Simulation summary

- Zn$_4$MgS$_4$Te (space group R3m, rhombohedral), (11$\bar{2}$0) facet, 5.9 Å thick layer: HSE06 hybrid DFT calculated smallest direct gap 3.085 eV
- MoTi$_4$C$_4$ (space group I4/m, tetragonal), (001) facet, 6.5 Å thick layer: HSE06 hybrid DFT work function 4.1 eV
- ZrNH (space group P4/nmm): GGA-PBEsol cell volume per atom 11 Å3/atom
- PdPt$_2$Co (space group R$\bar{3}$m, rhombohedral), (11$\bar{2}$0) facet, 4.1 Å thick layer: HSE06 hybrid DFT net magnetization 1.0 Bohr magnetons per atom
- Ni$_4$CoRh$_4$ (space group I4/mmm, tetragonal): GGA-PBEsol (remark: doubtful) ΔH$_f$ 0.1 eV per atom
- CaNi4O8 (space group R-3m), Au substituting for Ni (site 1 of 2), 1 in 8: HISS net μ$_{spin}$ per cell 5 Bohr magnetons, largest single-site spin moment (m$_{max}$) 1.756 Bohr magnetons
- Al$_5$Mn (space group P$\bar{6}$2m, hexagonal), neutral interstitial O atom, 36-atom host supercell, Mn-rich regime: BEEF-vdW (remark: doubtful: it includes the strain energy of another functional's geometry) defect formation energy -2.0 eV
- Zr2AsN, (110) film, about 8 Å thick ({100} on the underlying cubic axes), with P for the outermost As: GGA-PBEsol average nearest-neighbor distance 2.334 Å, thickness t measured between outermost atomic centres 5.714 Å, d$_{NN}$ between a substituted site and the rest of the film 2.550 Å